Simulation summary

Calculations on RbGdCuS3 [Cmcm] with r²SCAN+rVV10 yield a principal component of the electric field gradient at the rubidium site of 2.23 ×10²¹ V/m², a quadrupole asymmetry parameter for rubidium of 0.13, a size of the Rb NMR quadrupolar coupling CQ of 7.19 MHz, a highest NQR transition frequency for Rb of 3.61 MHz, a principal component of the electric field gradient at the gadolinium site of 7.07 ×10²¹ V/m² and a quadrupole asymmetry parameter for gadolinium of 0.11. Calculations on LaAsS3 [P21/m, No. 11] with r2SCAN (remark: elastically unstable) yield an elastic tensor component C44 of -6.2 GPa, an elastic tensor component C55 of 33.0 GPa, an elastic tensor component C66 of 24.9 GPa, an elastic tensor component C15 of 8.8 GPa, an elastic tensor component C25 of 10.6 GPa and an elastic tensor component C35 of 8.9 GPa. With r2SCAN, we obtain for the manganese gold antimonide MnAuSb2 [Pm, No. 6] an elastic tensor component C44 of 16.8 GPa, an elastic tensor component C55 of 15.9 GPa, an elastic tensor component C66 of 50.0 GPa, an elastic tensor component C15 of -4.5 GPa, an elastic tensor component C25 of 1.9 GPa and an elastic tensor component C35 of -12.4 GPa. With r2SCAN, we obtain for the lanthanum nickel indium germanide La2Ni3InGe4 [P-4m2, No. 115] an occupation n_5s per In atom of 0.9, an In 5s-band center vs. EF (occupied states) of -6.94 eV, an occupation n_5p per In atom of 2.0, an In 5p-band center vs. EF (occupied states) of -4.27 eV, an occupation n_4s per Ge atom of 1.4 and a Ge 4s-band center vs. EF (occupied states) of -8.85 eV.